Relaxed structures from a DFT study of the ligand transfer F* + HI → I* + HF, which hands I to a top Li atom (originally bonded to 5 F) on LiF(100)

They can include metastable forms and reference structures, such as a clean host or a free molecule. Learned potentials proposed many of the starting structures, and made any amorphous part.

A slab (F75HILi75), relaxed in r2SCAN+rVV10 with the first 60 atoms held:
152
Lattice="11.5842 0 0 -5.4514 10.2214 0 0 0 25" pbc="T T F"
F 0 0 6
F 2.726 0.682 6.001
F 5.452 1.363 6.001
F 8.177 2.044 6.001
F -0.681 2.726 6
F 2.045 3.407 6.001
F 4.77 4.088 6
F 7.496 4.77 6
F -1.363 5.451 6
F 1.363 6.133 6.001
F 4.089 6.814 6
F 6.814 7.496 6
F -2.044 8.177 6
F 0.682 8.859 6
F 3.407 9.54 6
Li 7.155 0.34 6.057
Li 9.881 1.022 6.057
Li 1.022 1.703 6.057
Li 3.748 2.385 6.057
Li 6.473 3.066 6.057
Li 9.199 3.748 6.058
Li 0.341 4.429 6.057
Li 3.066 5.111 6.057
Li 5.792 5.792 6.057
Li -3.066 6.473 6.057
Li -0.341 7.155 6.058
Li 2.385 7.836 6.057
Li 5.111 8.518 6.057
Li -3.748 9.199 6.057
Li -1.022 9.881 6.058
Li 0 0 7.998
F 7.155 0.341 8.009
Li 2.725 0.681 7.998
F 9.881 1.022 8.008
Li 5.451 1.363 7.999
F 1.023 1.704 8.008
Li 8.177 2.044 7.998
F 3.748 2.385 8.009
Li -0.682 2.725 7.998
F 6.474 3.067 8.008
Li 2.044 3.407 7.998
F 9.2 3.748 8.008
Li 4.77 4.088 7.998
F 0.341 4.429 8.008
Li 7.495 4.77 7.998
F 3.067 5.111 8.009
Li -1.363 5.451 7.998
F 5.793 5.792 8.008
Li 1.363 6.133 7.998
F -3.066 6.474 8.008
Li 4.088 6.814 7.998
F -0.34 7.155 8.008
Li 6.814 7.495 7.998
F 2.385 7.837 8.009
Li -2.045 8.177 7.998
F 5.111 8.518 8.008
Li 0.681 8.858 7.998
F -3.747 9.199 8.008
Li 3.407 9.54 7.998
F -1.022 9.881 8.008
F 0 0 9.993
Li 7.156 0.34 9.993
F 2.727 0.681 9.993
Li 9.881 1.021 9.994
F 5.453 1.365 9.995
Li 1.023 1.703 9.993
F 8.178 2.045 9.994
Li 3.748 2.385 9.994
F -0.682 2.727 9.994
Li 6.473 3.065 9.993
F 2.045 3.408 9.993
Li 9.201 3.747 9.992
F 4.772 4.089 9.994
Li 0.342 4.43 9.994
F 7.496 4.77 9.994
Li 3.066 5.11 9.994
F -1.364 5.451 9.994
Li 5.791 5.794 9.993
F 1.363 6.133 9.993
Li -3.065 6.475 9.993
F 4.09 6.814 9.994
Li -0.34 7.154 9.993
F 6.815 7.494 9.995
Li 2.384 7.837 9.993
F -2.046 8.175 9.994
Li 5.111 8.519 9.994
F 0.68 8.859 9.992
Li -3.748 9.2 9.994
F 3.407 9.54 9.993
Li -1.022 9.881 9.993
F 7.155 0.342 11.978
Li 2.725 0.682 11.991
F 9.881 1.024 11.978
Li 5.449 1.358 11.986
F 1.023 1.704 11.977
Li 8.178 2.042 11.991
F 3.749 2.385 11.978
Li -0.677 2.723 11.988
F 6.479 3.071 11.984
Li 2.045 3.408 11.99
F 9.195 3.751 11.984
Li 4.768 4.09 11.991
F 0.34 4.428 11.979
Li 7.494 4.771 11.972
F 3.067 5.111 11.978
Li -1.36 5.452 11.991
F 5.798 5.789 11.985
Li 1.364 6.133 11.991
F -3.068 6.468 11.985
Li 4.083 6.818 11.985
F -0.341 7.155 11.978
Li 6.814 7.499 11.991
F 2.383 7.838 11.975
Li -2.042 8.182 11.986
F 5.111 8.518 11.978
Li 0.682 8.858 11.99
F -3.747 9.2 11.977
Li 3.408 9.539 11.99
F -1.022 9.881 11.975
Li -5.451 10.22 11.991
Li 7.158 0.332 13.935
Li 9.881 1.016 13.936
Li 1.024 1.703 13.935
Li 3.742 2.386 13.937
Li 6.45 3.025 13.928
Li 9.235 3.727 13.932
Li 0.347 4.432 13.936
Li 3.064 5.108 13.942
Li 5.739 5.826 13.935
Li -3.041 6.513 13.931
Li -0.334 7.157 13.936
Li 2.384 7.836 13.934
Li 5.112 8.521 13.944
Li -3.751 9.206 13.935
Li -1.023 9.882 13.934
F 0 -0.001 13.986
F 2.725 0.683 13.985
F 5.45 1.359 13.982
F 8.177 2.046 13.988
F -0.678 2.723 13.987
F 2.046 3.408 13.987
F 4.776 4.09 13.976
F 7.508 4.76 14.037
F -1.366 5.451 13.989
F 1.361 6.133 13.985
F 4.079 6.82 13.977
F 6.817 7.491 13.976
F -2.04 8.183 13.983
F 0.683 8.858 13.986
F 3.407 9.542 13.987
H 7.21 4.965 15.689
I 6.706 5.291 17.229

A slab (F74ILi75), relaxed in r2SCAN+rVV10 with the first 60 atoms held:
150
Lattice="11.5842 0 0 -5.4514 10.2214 0 0 0 25" pbc="T T F"
F 0 0 6
F 2.726 0.682 6.001
F 5.452 1.363 6.001
F 8.177 2.044 6.001
F -0.681 2.726 6
F 2.045 3.407 6.001
F 4.77 4.088 6
F 7.496 4.77 6
F -1.363 5.451 6
F 1.363 6.133 6.001
F 4.089 6.814 6
F 6.814 7.496 6
F -2.044 8.177 6
F 0.682 8.859 6
F 3.407 9.54 6
Li 7.155 0.34 6.057
Li 9.881 1.022 6.057
Li 1.022 1.703 6.057
Li 3.748 2.385 6.057
Li 6.473 3.066 6.057
Li 9.199 3.748 6.058
Li 0.341 4.429 6.057
Li 3.066 5.111 6.057
Li 5.792 5.792 6.057
Li -3.066 6.473 6.057
Li -0.341 7.155 6.058
Li 2.385 7.836 6.057
Li 5.111 8.518 6.057
Li -3.748 9.199 6.057
Li -1.022 9.881 6.058
Li 0 0 7.998
F 7.155 0.341 8.009
Li 2.725 0.681 7.998
F 9.881 1.022 8.008
Li 5.451 1.363 7.999
F 1.023 1.704 8.008
Li 8.177 2.044 7.998
F 3.748 2.385 8.009
Li -0.682 2.725 7.998
F 6.474 3.067 8.008
Li 2.044 3.407 7.998
F 9.2 3.748 8.008
Li 4.77 4.088 7.998
F 0.341 4.429 8.008
Li 7.495 4.77 7.998
F 3.067 5.111 8.009
Li -1.363 5.451 7.998
F 5.793 5.792 8.008
Li 1.363 6.133 7.998
F -3.066 6.474 8.008
Li 4.088 6.814 7.998
F -0.34 7.155 8.008
Li 6.814 7.495 7.998
F 2.385 7.837 8.009
Li -2.045 8.177 7.998
F 5.111 8.518 8.008
Li 0.681 8.858 7.998
F -3.747 9.199 8.008
Li 3.407 9.54 7.998
F -1.022 9.881 8.008
Li 7.144 0.347 9.992
F 2.724 0.681 9.987
Li 9.887 1.034 9.992
F 5.459 1.359 9.996
Li 1.023 1.703 9.996
F 8.18 2.032 10.001
Li 3.746 2.386 9.992
F -0.686 2.718 9.997
Li 6.476 3.068 9.997
F 2.043 3.408 9.989
Li 9.198 3.748 9.996
F 4.769 4.09 9.987
Li 0.341 4.43 9.993
F 7.497 4.769 9.987
Li 3.068 5.111 9.997
F -1.361 5.45 9.988
Li 5.79 5.791 9.997
F 1.368 6.142 9.999
Li -3.064 6.473 9.992
F 4.085 6.826 10
Li -0.341 7.156 9.997
F 6.807 7.5 9.994
Li 2.378 7.825 9.992
F -2.042 8.177 9.988
Li 5.122 8.511 9.992
F 0.694 8.862 10.002
Li -3.747 9.202 9.996
F 3.407 9.54 9.981
Li -1.022 9.878 9.997
F 6.121 10.219 10.001
Li 3.407 9.54 11.856
Li 11.58 0.001 12.016
F 7.188 0.322 12.036
Li 2.725 0.683 11.982
F 9.862 0.991 12.036
Li 5.446 1.366 11.992
F 1.02 1.709 11.968
Li 8.179 2.041 12.017
F 3.746 2.386 11.965
Li -0.678 2.732 11.993
F 6.469 3.065 11.966
Li 2.043 3.408 11.984
F 9.206 3.749 11.968
Li 4.768 4.089 11.983
F 0.341 4.429 11.97
Li 7.498 4.77 11.982
F 3.06 5.11 11.969
Li -1.361 5.451 11.984
F 5.797 5.795 11.966
Li 1.359 6.127 11.993
F -3.065 6.473 11.965
Li 4.086 6.819 12.017
F -0.339 7.149 11.971
Li 6.821 7.492 11.991
F 2.404 7.868 12.037
Li -2.043 8.175 11.982
F 5.079 8.538 12.035
Li 0.685 8.859 12.018
F -3.748 9.194 11.967
F -1.023 9.886 11.965
F 0.042 0.012 13.948
Li 1.056 1.704 13.933
F 8.168 2.09 13.948
Li 3.747 2.386 13.929
Li 6.475 3.092 13.928
Li 9.184 3.779 13.934
Li 0.341 4.43 13.94
Li 3.083 5.081 13.931
Li 5.791 5.767 13.93
Li -3.068 6.473 13.933
F 4.098 6.77 13.948
Li -0.375 7.155 13.935
F 0.635 8.846 13.949
Li -3.73 9.211 13.932
Li -1.045 9.868 13.93
F 2.735 0.681 13.972
F 5.42 1.382 13.982
F -0.658 2.763 13.987
F 2.057 3.4 13.976
F 4.775 4.08 13.97
F 7.491 4.779 13.971
F -1.376 5.459 13.979
F 1.34 6.095 13.989
F 6.845 7.477 13.985
F -2.056 8.178 13.971
Li 7.011 0.425 14.052
Li 9.967 1.171 14.054
Li 2.298 7.689 14.056
Li 5.255 8.436 14.05
I 3.405 9.542 15.856
